MgWRh2 (No. 123) by r2SCAN meta-GGA -> elastic constant (C11) 364 GPa, elastic constant (C12) 89.1 GPa, elastic constant (C13) 131 GPa, elastic constant (C33) 221 GPa, elastic constant (C44) 124 GPa, elastic constant (C66) 80.9 GPa